| Crystal | Symmetry | Functional | Shear modulus [GPa] | Modulus of elasticity [GPa] | Poisson ratio (ν) | Density ρ [g/cm³] | Incompressibility K [GPa] | Universal elastic anisotropy index | measured |
|---|---|---|---|---|---|---|---|---|---|
| CaSi₂B₂O₈ | P1̄ | r2SCAN | 126 | 302 | 0.20 | 3.77 | 163 | 0.63 | CaSi2B2O8 (danburite, Pnma): shear modulus = 64.2 GPa (single crystal, 298 K, isotropic aggregate value), density = 3 g/cm³ (298 K, specific gravity), bulk modulus = 113.6 GPa (single crystal, isothermal, K' fixed at 4, single-crystal X-ray diffraction) |